Simulation summary

Crystal; Space group; Method; ΔH_f [eV atom⁻¹]; expt.
K2S2O7; C2, #5; r2SCAN meta-GGA; -1.78; K2S2O7 (C2/c): formation enthalpy = -474.2 kcal/mol
Ba2YOsO6; Fm-3m, #225; r²SCAN+rVV10; -2.84; -
Ni(OH)2; Pmn21; r²SCAN+U+rVV10; -1.12; Ni(OH)2 (P-3m1): formation enthalpy = -529.7 kJ/mol (298 K)
Tl3BaBr5; P212121, #19; r²SCAN+rVV10; -1.48; -